Calculated properties

Crystal & Space group & Case & Method & Remark & Result \\
\hline
Cs2NaUCl6 & Fm-3m & - & PBEsol+SOC & - & maximum spin magnetic moment on a single atom 2.473 Bohr magnetons; largest magnitude of the atomic orbital moment μ_L 4.357 Bohr magnetons \\
α-TeVO4(001) slab & - & 6.0 Å film & r2SCAN meta-GGA & - & maximum spin magnetic moment on a single atom 0.764 Bohr magnetons \\
triclinic Cd1 Mn1 Nb1 O6 Zn1 & P1 & - & r2SCANh & - & maximum spin magnetic moment on a single atom 3.439 Bohr magnetons; mixing energy relative to Zn2MnNbO6 and Cd2MnNbO6 in the P1 structure 16.37 meV/atom \\
orthorhombic copper germanate & - & nanosheet, 1 layer & LDA+U & not the ground state & maximum spin magnetic moment on a single atom 0.638 Bohr magnetons \\